[r2SCAN meta-GGA] stannite copper magnesium tin selenide: calculated density = 5.07 g cm⁻³, crystal binding energy relative to isolated atoms = 3.47 eV per atom [measured: density = 5.188 g/cm³ (tetragonal, directly measured density)]
[r2SCAN meta-GGA] PbS2 [Fd-3m]: calculated density = 5.68 g cm⁻³, energy above the lowest-energy combination of other phases = 374 meV atom⁻¹, crystal binding energy relative to isolated atoms = 2.98 eV per atom
[r²SCAN+rVV10] wurtz-stannite Ag2HgGeS4 [Pmn21]: calculated density = 5.64 g cm⁻³, energy above the lowest-energy combination of other phases = -3 meV atom⁻¹, crystal binding energy relative to isolated atoms = 3.21 eV per atom [measured: Ag2HgGeS4 (orthorhombic): density = 5.629 g/cm³ (X-ray density)]
[r2SCAN meta-GGA] Y4IrIn [F-43m]: calculated density = 6.87 g cm⁻³, crystal binding energy relative to isolated atoms = 4.99 eV per atom
[r2SCAN meta-GGA] ErNbO4 [C2/c]: calculated density = 7.48 g cm⁻³, energy above the lowest-energy combination of other phases = -112 meV atom⁻¹
[r2SCAN meta-GGA] FeSi-type ruthenium monosilicide: calculated density = 8.24 g cm⁻³, energy above the lowest-energy combination of other phases = -77 meV atom⁻¹, crystal binding energy relative to isolated atoms = 6.13 eV per atom [measured: density = 8.25 g/cm³ (FeSi type)]
[r²SCAN+U] FeUO4 (iron monouranate) [Pca21]: calculated density = 7.77 g cm⁻³, energy above the lowest-energy combination of other phases = 67 meV atom⁻¹
[r²SCAN+rVV10] tetradymite-type Sb2Te2Se: calculated density = 6.18 g cm⁻³, energy above the lowest-energy combination of other phases = -12 meV atom⁻¹, crystal binding energy relative to isolated atoms = 2.86 eV per atom
[r²SCAN+rVV10] wurtzite MgTe [P63mc]: calculated density = 3.77 g cm⁻³, energy above the lowest-energy combination of other phases = -493 meV atom⁻¹, crystal binding energy relative to isolated atoms = 3.19 eV per atom [measured: density = 3.86 g/cm³ (hexagonal); MgTe (phase not stated): cohesive energy = 571 kJ/mol (heats of formation)]
[r2SCAN meta-GGA] BaRh2Si9 [C2/c]: calculated density = 4.75 g cm⁻³, energy above the lowest-energy combination of other phases = 11 meV atom⁻¹, crystal binding energy relative to isolated atoms = 4.97 eV per atom
[r2SCAN meta-GGA] Zn2Sc2O5 [R3m]: calculated density = 4.55 g cm⁻³, energy above the lowest-energy combination of other phases = 106 meV atom⁻¹, crystal binding energy relative to isolated atoms = 5.57 eV per atom
[r2SCAN meta-GGA] Na4TiO4 (sodium orthotitanate) [P-1]: calculated density = 2.70 g cm⁻³, energy above the lowest-energy combination of other phases = -63 meV atom⁻¹, crystal binding energy relative to isolated atoms = 4.57 eV per atom